Relaxed structures from a DFT study of these cases, among others:
- the reaction 1/2 Cl2(g) → Cl(surface) on initially bare Ru(0001), after adsorbing 1.3 Cl per nm²
- the reaction Cl(g) → Cl(surface) on initially bare Ru(0001), after adsorbing 1.3 Cl per nm²
- the reaction HCl(g) → Cl(surface) + 1/2 H2(g) on initially bare Ru(0001), after adsorbing 1.3 Cl per nm²
- the removal of one surface atom as Ru(g) on initially bare Ru(0001), after adsorbing 1.3 Cl per nm²
- the removal of one surface atom as Ru(g) on bare Ru(0001)
- the reaction 1/2 Cl2(g) → Cl(surface) on initially bare Ru(0001), after adsorbing 4.0 Cl per nm²
- the reaction Cl(g) → Cl(surface) on initially bare Ru(0001), after adsorbing 4.0 Cl per nm²
- the reaction HCl(g) → Cl(surface) + 1/2 H2(g) on initially bare Ru(0001), after adsorbing 4.0 Cl per nm²

They can include metastable forms and reference structures, such as a clean host or a free molecule. Learned potentials proposed many of the starting structures, and made any amorphous part.

The surface at one coverage (ClRu60), relaxed in r2SCAN+rVV10 with the first 24 atoms held:
61
Lattice="9.3427 0 0 -4.6713 8.091 0 0 0 28" pbc="T T F"
Ru 3.114 0 2
Ru 7.786 0 2
Ru 0.779 1.349 2
Ru 5.45 1.349 2
Ru -1.557 2.697 2
Ru 3.114 2.697 2
Ru 0.779 4.045 2
Ru 5.45 4.045 2
Ru -1.557 5.394 2
Ru 3.114 5.394 2
Ru -3.893 6.742 2
Ru 0.779 6.742 2
Ru 1.557 0 4.126
Ru 6.229 0 4.126
Ru -0.779 1.349 4.126
Ru 3.893 1.349 4.126
Ru 1.557 2.697 4.126
Ru 6.229 2.697 4.126
Ru -0.779 4.045 4.126
Ru 3.893 4.045 4.126
Ru -3.114 5.394 4.126
Ru 1.557 5.394 4.126
Ru -0.779 6.742 4.126
Ru 3.893 6.742 4.126
Ru 5.45 1.346 6.248
Ru 0.779 1.35 6.248
Ru 3.112 2.698 6.248
Ru 5.451 4.047 6.248
Ru -3.891 6.741 6.248
Ru 3.112 8.09 6.248
Ru -1.557 2.698 6.255
Ru 0.779 4.044 6.26
Ru -1.558 5.394 6.26
Ru 3.112 5.394 6.255
Ru 0.779 6.743 6.26
Ru -1.557 8.089 6.255
Ru 1.555 0.002 8.396
Ru 6.232 0.007 8.399
Ru -0.779 1.347 8.396
Ru 3.893 1.351 8.396
Ru 1.561 2.691 8.399
Ru 6.227 2.696 8.396
Ru -0.782 4.04 8.395
Ru 3.895 4.045 8.396
Ru 1.564 5.394 8.396
Ru 6.221 5.394 8.399
Ru -0.782 6.748 8.396
Ru 3.895 6.744 8.396
Ru 3.096 0.033 10.44
Ru 7.804 0.004 10.444
Ru 0.773 1.331 10.445
Ru 5.444 1.366 10.444
Ru 3.133 2.693 10.444
Ru 7.767 2.665 10.44
Ru 5.438 4.032 10.445
Ru 3.152 5.395 10.44
Ru 5.438 6.757 10.444
Ru 0.781 4.041 10.46
Ru -1.562 5.394 10.46
Ru 0.781 6.747 10.46
Cl 0 5.393 12.383

The surface at one coverage (Cl3Ru60), relaxed in r2SCAN+rVV10 with the first 24 atoms held:
63
Lattice="9.3427 0 0 -4.6713 8.091 0 0 0 28" pbc="T T F"
Ru 3.114 0 2
Ru 7.786 0 2
Ru 0.779 1.349 2
Ru 5.45 1.349 2
Ru -1.557 2.697 2
Ru 3.114 2.697 2
Ru 0.779 4.045 2
Ru 5.45 4.045 2
Ru -1.557 5.394 2
Ru 3.114 5.394 2
Ru -3.893 6.742 2
Ru 0.779 6.742 2
Ru 1.557 0 4.126
Ru 6.229 0 4.126
Ru -0.779 1.349 4.126
Ru 3.893 1.349 4.126
Ru 1.557 2.697 4.126
Ru 6.229 2.697 4.126
Ru -0.779 4.045 4.126
Ru 3.893 4.045 4.126
Ru -3.114 5.394 4.126
Ru 1.557 5.394 4.126
Ru -0.779 6.742 4.126
Ru 3.893 6.742 4.126
Ru 3.113 2.696 6.239
Ru -1.557 5.39 6.247
Ru 5.449 6.741 6.248
Ru 3.111 8.089 6.248
Ru 3.117 -0.001 6.255
Ru 5.445 1.345 6.254
Ru 0.776 1.351 6.255
Ru -1.554 2.696 6.262
Ru 0.778 4.04 6.254
Ru 5.453 4.051 6.253
Ru 3.118 5.4 6.253
Ru 0.776 6.745 6.262
Ru 1.557 0 8.376
Ru 6.23 0.001 8.399
Ru -0.772 1.348 8.4
Ru 3.89 1.351 8.406
Ru 1.561 2.696 8.406
Ru 6.222 2.703 8.395
Ru -0.779 4.048 8.399
Ru 3.89 4.042 8.399
Ru 1.565 5.391 8.395
Ru 6.221 5.391 8.408
Ru -0.783 6.748 8.4
Ru 3.894 6.734 8.408
Ru 3.099 0.009 10.449
Ru 0.794 1.34 10.449
Ru 3.139 2.74 10.431
Ru 7.764 2.676 10.442
Ru 5.417 4.056 10.436
Ru -1.546 5.37 10.439
Ru 3.139 5.371 10.436
Ru 0.771 6.713 10.442
Ru 3.088 8.089 10.439
Ru 5.447 1.37 10.453
Ru 0.799 4.054 10.453
Ru 5.446 6.735 10.466
Cl 7.012 1.346 12.387
Cl -0.005 5.398 12.388
Cl -3.119 8.084 12.384

The surface at one coverage (Cl3Ru60), relaxed in r2SCAN+rVV10 with the first 24 atoms held:
63
Lattice="9.3427 0 0 -4.6713 8.091 0 0 0 28" pbc="T T F"
Ru 3.114 0 2
Ru 7.786 0 2
Ru 0.779 1.349 2
Ru 5.45 1.349 2
Ru -1.557 2.697 2
Ru 3.114 2.697 2
Ru 0.779 4.045 2
Ru 5.45 4.045 2
Ru -1.557 5.394 2
Ru 3.114 5.394 2
Ru -3.893 6.742 2
Ru 0.779 6.742 2
Ru 1.557 0 4.126
Ru 6.229 0 4.126
Ru -0.779 1.349 4.126
Ru 3.893 1.349 4.126
Ru 1.557 2.697 4.126
Ru 6.229 2.697 4.126
Ru -0.779 4.045 4.126
Ru 3.893 4.045 4.126
Ru -3.114 5.394 4.126
Ru 1.557 5.394 4.126
Ru -0.779 6.742 4.126
Ru 3.893 6.742 4.126
Ru 3.114 0 6.246
Ru 0.779 1.348 6.246
Ru 3.114 2.697 6.246
Ru 5.449 1.348 6.251
Ru -1.558 2.699 6.256
Ru 0.778 4.045 6.251
Ru 5.451 4.045 6.256
Ru -1.558 5.392 6.256
Ru 3.113 5.395 6.256
Ru -3.893 6.743 6.251
Ru 0.78 6.743 6.256
Ru 3.113 8.089 6.256
Ru 1.561 0.007 8.402
Ru 6.225 0.001 8.4
Ru -0.77 1.348 8.396
Ru 3.885 1.349 8.402
Ru 1.561 2.69 8.402
Ru 6.225 2.696 8.4
Ru -0.776 4.043 8.4
Ru 3.888 4.038 8.396
Ru -3.114 5.397 8.4
Ru 1.558 5.391 8.4
Ru 3.895 6.745 8.4
Ru -0.783 6.75 8.396
Ru 3.099 0.026 10.439
Ru 7.789 0.025 10.443
Ru 0.808 1.348 10.439
Ru 3.1 2.672 10.439
Ru 7.789 2.672 10.443
Ru 5.427 4.055 10.443
Ru -1.538 5.409 10.443
Ru 3.134 5.379 10.443
Ru 0.755 6.733 10.443
Ru 5.436 1.349 10.454
Ru 0.786 4.033 10.454
Ru -3.885 6.755 10.454
Cl 7.013 1.348 12.387
Cl -0.004 5.399 12.387
Cl 4.668 5.388 12.387

The surface at one coverage (Cl4Ru60), relaxed in r2SCAN+rVV10 with the first 24 atoms held:
64
Lattice="9.3427 0 0 -4.6713 8.091 0 0 0 28" pbc="T T F"
Ru 3.114 0 2
Ru 7.786 0 2
Ru 0.779 1.349 2
Ru 5.45 1.349 2
Ru -1.557 2.697 2
Ru 3.114 2.697 2
Ru 0.779 4.045 2
Ru 5.45 4.045 2
Ru -1.557 5.394 2
Ru 3.114 5.394 2
Ru -3.893 6.742 2
Ru 0.779 6.742 2
Ru 1.557 0 4.126
Ru 6.229 0 4.126
Ru -0.779 1.349 4.126
Ru 3.893 1.349 4.126
Ru 1.557 2.697 4.126
Ru 6.229 2.697 4.126
Ru -0.779 4.045 4.126
Ru 3.893 4.045 4.126
Ru -3.114 5.394 4.126
Ru 1.557 5.394 4.126
Ru -0.779 6.742 4.126
Ru 3.893 6.742 4.126
Ru 3.114 0 6.252
Ru 7.786 0 6.252
Ru 0.778 1.348 6.252
Ru 5.45 1.348 6.252
Ru -1.558 2.696 6.252
Ru 3.114 2.697 6.252
Ru 0.779 4.046 6.252
Ru 5.45 4.046 6.252
Ru -1.558 5.393 6.252
Ru 3.114 5.393 6.252
Ru -3.893 6.742 6.252
Ru 0.778 6.742 6.252
Ru 1.556 0.002 8.401
Ru 6.227 0.002 8.401
Ru 3.892 1.347 8.4
Ru 8.563 1.347 8.4
Ru 1.559 2.697 8.401
Ru 6.23 2.697 8.401
Ru -0.78 4.047 8.401
Ru 3.892 4.047 8.401
Ru 1.556 5.393 8.4
Ru 6.228 5.393 8.4
Ru -0.777 6.742 8.401
Ru 3.894 6.742 8.401
Ru 0.77 1.363 10.441
Ru 5.441 1.363 10.441
Ru -1.54 2.697 10.441
Ru 3.131 2.697 10.441
Ru 0.77 4.031 10.441
Ru 5.441 4.031 10.441
Ru -1.566 5.409 10.441
Ru 3.105 5.409 10.441
Ru -3.876 6.742 10.441
Ru 0.795 6.742 10.441
Ru -1.566 8.076 10.441
Ru 3.105 8.076 10.441
Cl -0.001 2.696 12.39
Cl 4.671 2.696 12.39
Cl -2.336 6.742 12.39
Cl 2.335 6.742 12.39

A gas (Cl4Ru, net moment 4 μB), relaxed in r2SCAN+rVV10:
5
Cl4Ru
Ru 0.001 0.001 0.001
Cl -0.558 0.003 2.16
Cl 1.831 0.001 -1.274
Cl -0.645 2.088 -0.449
Cl -0.63 -2.093 -0.438

The surface at one coverage (Cl6Ru60), relaxed in r2SCAN+rVV10 with the first 24 atoms held:
66
Lattice="9.3427 0 0 -4.6713 8.091 0 0 0 28" pbc="T T F"
Ru 3.114 0 2
Ru 7.786 0 2
Ru 0.779 1.349 2
Ru 5.45 1.349 2
Ru -1.557 2.697 2
Ru 3.114 2.697 2
Ru 0.779 4.045 2
Ru 5.45 4.045 2
Ru -1.557 5.394 2
Ru 3.114 5.394 2
Ru -3.893 6.742 2
Ru 0.779 6.742 2
Ru 1.557 0 4.126
Ru 6.229 0 4.126
Ru -0.779 1.349 4.126
Ru 3.893 1.349 4.126
Ru 1.557 2.697 4.126
Ru 6.229 2.697 4.126
Ru -0.779 4.045 4.126
Ru 3.893 4.045 4.126
Ru -3.114 5.394 4.126
Ru 1.557 5.394 4.126
Ru -0.779 6.742 4.126
Ru 3.893 6.742 4.126
Ru 7.78 0.005 6.247
Ru 0.773 1.352 6.241
Ru 3.113 2.702 6.246
Ru 5.455 4.043 6.244
Ru 5.451 1.342 6.25
Ru 7.784 2.693 6.269
Ru 0.774 4.044 6.265
Ru -1.551 5.392 6.26
Ru 3.115 5.387 6.254
Ru -3.889 6.743 6.254
Ru 0.775 6.743 6.251
Ru -1.556 8.09 6.259
Ru 1.561 0.002 8.385
Ru 6.236 0.013 8.401
Ru -0.782 1.353 8.396
Ru 3.895 1.355 8.382
Ru 1.566 2.696 8.392
Ru 6.237 2.69 8.408
Ru -0.783 4.031 8.441
Ru 3.888 4.044 8.388
Ru 1.565 5.385 8.405
Ru 6.227 5.391 8.394
Ru 3.884 6.745 8.368
Ru -0.784 6.751 8.434
Ru 5.429 1.331 10.431
Ru 0.76 1.375 10.401
Ru 3.119 2.717 10.434
Ru 5.466 4.047 10.409
Ru 3.154 5.42 10.44
Ru 0.787 6.728 10.42
Ru -3.892 6.759 10.402
Ru 3.116 8.051 10.433
Ru 3.078 0.044 10.501
Ru 0.827 4.066 10.455
Ru -1.553 5.4 10.456
Ru 7.757 2.655 10.577
Cl 3.968 1.553 12.392
Cl 0.193 5.422 12.394
Cl -0.01 1.983 12.53
Cl 6.511 3.68 12.497
Cl 3.198 6.734 12.486
Cl -2.695 7.017 12.454

The surface at one coverage (Cl9Ru60), relaxed in r2SCAN+rVV10 with the first 24 atoms held:
69
Lattice="9.3427 0 0 -4.6713 8.091 0 0 0 28" pbc="T T F"
Ru 3.114 0 2
Ru 7.786 0 2
Ru 0.779 1.349 2
Ru 5.45 1.349 2
Ru -1.557 2.697 2
Ru 3.114 2.697 2
Ru 0.779 4.045 2
Ru 5.45 4.045 2
Ru -1.557 5.394 2
Ru 3.114 5.394 2
Ru -3.893 6.742 2
Ru 0.779 6.742 2
Ru 1.557 0 4.126
Ru 6.229 0 4.126
Ru -0.779 1.349 4.126
Ru 3.893 1.349 4.126
Ru 1.557 2.697 4.126
Ru 6.229 2.697 4.126
Ru -0.779 4.045 4.126
Ru 3.893 4.045 4.126
Ru -3.114 5.394 4.126
Ru 1.557 5.394 4.126
Ru -0.779 6.742 4.126
Ru 3.893 6.742 4.126
Ru 3.114 0 6.241
Ru -1.557 2.697 6.241
Ru 3.114 5.394 6.241
Ru 7.79 0 6.254
Ru 0.776 1.345 6.255
Ru 5.447 1.352 6.254
Ru 3.119 2.697 6.254
Ru 0.776 4.049 6.254
Ru 5.448 4.042 6.255
Ru -1.553 5.394 6.254
Ru -3.895 6.746 6.254
Ru 0.776 6.739 6.255
Ru 1.553 0 8.405
Ru 6.229 0.001 8.383
Ru -0.777 1.345 8.405
Ru 3.895 1.353 8.406
Ru 1.557 2.697 8.383
Ru 6.225 2.697 8.405
Ru -0.776 4.05 8.406
Ru 3.895 4.042 8.405
Ru -3.114 5.395 8.383
Ru 1.553 5.394 8.405
Ru -0.777 6.739 8.405
Ru 3.895 6.747 8.406
Ru 3.114 0 10.483
Ru 7.789 0 10.452
Ru 0.777 1.346 10.452
Ru 5.448 1.352 10.452
Ru -1.557 2.697 10.483
Ru 3.118 2.697 10.452
Ru 0.777 4.049 10.452
Ru 5.448 4.043 10.452
Ru -1.554 5.394 10.452
Ru 3.114 5.394 10.483
Ru -3.894 6.746 10.452
Ru 0.777 6.74 10.452
Cl 0 0 12.339
Cl 6.229 0.001 12.297
Cl 1.557 2.698 12.297
Cl 4.672 2.697 12.339
Cl -3.114 5.395 12.297
Cl 0 5.394 12.339
Cl 3.115 0.001 12.804
Cl -1.557 2.696 12.804
Cl 3.114 5.394 12.804

The surface at one coverage (Cl12Ru60, net moment 1.9 μB), relaxed in r2SCAN+rVV10 with the first 24 atoms held:
72
Lattice="9.3427 0 0 -4.6713 8.091 0 0 0 28" pbc="T T F"
Ru 3.114 0 2
Ru 7.786 0 2
Ru 0.779 1.349 2
Ru 5.45 1.349 2
Ru -1.557 2.697 2
Ru 3.114 2.697 2
Ru 0.779 4.045 2
Ru 5.45 4.045 2
Ru -1.557 5.394 2
Ru 3.114 5.394 2
Ru -3.893 6.742 2
Ru 0.779 6.742 2
Ru 1.557 0 4.126
Ru 6.229 0 4.126
Ru -0.779 1.349 4.126
Ru 3.893 1.349 4.126
Ru 1.557 2.697 4.126
Ru 6.229 2.697 4.126
Ru -0.779 4.045 4.126
Ru 3.893 4.045 4.126
Ru -3.114 5.394 4.126
Ru 1.557 5.394 4.126
Ru -0.779 6.742 4.126
Ru 3.893 6.742 4.126
Ru 0.77 1.343 6.245
Ru -1.556 2.696 6.243
Ru 0.779 4.054 6.249
Ru 3.11 5.397 6.24
Ru 5.443 6.752 6.246
Ru -1.554 8.087 6.242
Ru 7.777 0.003 6.256
Ru 5.454 1.342 6.261
Ru 3.123 2.696 6.255
Ru 5.449 4.036 6.251
Ru -1.548 5.397 6.25
Ru 0.775 6.738 6.28
Ru 1.557 0.007 8.384
Ru -0.772 1.349 8.402
Ru 3.912 1.342 8.408
Ru 1.562 2.681 8.36
Ru 6.233 2.703 8.4
Ru 3.896 4.039 8.39
Ru -0.764 4.071 8.395
Ru 1.551 5.419 8.407
Ru 6.218 5.405 8.354
Ru -0.751 6.75 8.41
Ru 3.879 6.757 8.391
Ru 1.552 8.059 8.422
Ru 0.791 1.369 10.412
Ru 0.788 4.048 10.434
Ru 5.468 4.075 10.415
Ru -1.567 5.397 10.442
Ru 3.137 5.402 10.445
Ru -3.882 6.734 10.397
Ru 3.104 0.018 10.466
Ru 7.84 0.011 10.476
Ru 5.461 1.385 10.462
Ru -1.55 2.705 10.46
Ru 3.12 2.702 10.452
Cl 0.092 5.564 12.063
Cl 1.546 2.733 12.303
Cl 4.674 2.722 12.316
Cl -3.096 5.475 12.309
Cl 1.578 8.085 12.278
Cl 9.285 0.042 12.56
Cl 3.113 5.37 12.72
Cl 3.14 0.03 12.765
Cl -1.533 2.89 12.847
Ru 7.614 0.919 14.143
Cl 5.865 1.777 15.214
Cl 2.835 7.103 15.349
Cl -0.075 1.671 15.443
